Calculated properties

r2SCAN shifted to the HSE06 gap gives trigonal PbCeTeO6 (P-31c, trigonal) a refractive index perpendicular to the c axis at 589 nm of 2.20 and a RI at 589 nm (along c) of 2.03. r2SCAN shifted to the HSE06 gap gives monoclinic LaY5N6 (C2/m, monoclinic) a refractive index (589 nm, 8° from c) of 2.92, a refractive index nearly perpendicular to (100) at a wavelength of 589 nm of 2.93 and an index of refraction along b at a wavelength of 589 nm of 2.99. r2SCAN shifted to the HSE06 gap gives tetragonal Rb3NiO2 (P4_12_12, tetragonal) a refractive index perpendicular to the c axis at 589 nm of 1.86 and a RI at 589 nm (along c) of 1.79. r2SCAN+rVV10 shifted to the HSE06 gap gives triclinic C12H11NO2 (P-1, triclinic) a refractive index at 589 nm for light polarized at 21° to a of 1.54, a RI at 589 nm (⊥ ac plane) of 1.91 and a refractive index (589 nm, 27° from c) of 2.23.